DFT results

A (100)-oriented surface of tetragonal Zr4IrGa [I422] (t_film = 9.9 Å) was studied in optB88-vdW (remark: doubtful: it includes the strain energy of another functional's geometry), where its surface energy σ equals 2.07 J/m^2.

A (11-20)-oriented surface of hexagonal HfTaB4 [P6/mmm] (t_film = 7.8 Å) was studied in DFT-HSE06 (remark: doubtful: it includes the strain energy of another functional's geometry), where its surface energy σ equals 3.00 J/m^2.

Within DFT-r2SCAN, a (11-20)-oriented surface of trigonal CsHgInCl6 [P312] (t_film = 13.5 Å) is found to have a surface energy σ of 0.12 J/m^2.

A (010)-oriented surface of monoclinic BaAgVTe3 [P21/m] (t_film = 8.5 Å) was studied in DFT-PBEsol, where its surface energy σ equals 0.47 J/m^2.

A (10-10)-oriented surface of hexagonal BaIrGa2 [P63/mmc] (t_film = 11.1 Å) was studied in SevenNet-l3i5 (machine-learned potential), where its surface energy σ equals 0.75 J/m^2.

Within DFT-r2SCAN, a (110)-oriented surface of orthorhombic TiPtGe2 [Pmc21] (t_film = 8.9 Å) (remark: doubtful: the cells may differ in a second way, such as a distortion that only some of them made, so their differences needn't come from the stated change) is found to have a surface energy σ of 1.03 J/m^2.

A (101)-oriented surface of tetragonal ordered Ba2.5Ca0.5Mg2 [P4/mmm] (t_film = 12.6 Å) was studied in DFT-PBEsol, where its surface energy σ equals 0.53 J/m^2.

Within DFT-HSE06, a (001)-oriented surface of monoclinic Sr3Au2Sn2 [C2/m] (t_film = 15.1 Å) (remark: doubtful: it includes the strain energy of another functional's geometry) is found to have a surface energy σ of 0.72 J/m^2.

A (001)-oriented surface of monoclinic RbBS3 [P21/c] (t_film = 8.4 Å) was studied in DFT-HSE06, where its surface energy σ equals 0.23 J/m^2.

Within PET-MAD-S 1.6 (machine-learned potential), the (11-20) surface of CsPtF6 [R-3m] (4.0 Å film) is found to have a surface energy σ of 0.13 J/m^2.

A (111)-oriented surface of cubic Pd2Ni6N [Fm-3m] (t_film = 16.9 Å) was studied in DFT-PBEsol, where its surface energy σ equals 2.01 J/m^2.

Within DFT-PBEsol, a (101)-oriented surface of tetragonal Ti2Cr [I4/mmm] (t_film = 14.5 Å) is found to have a surface energy σ of 2.52 J/m^2.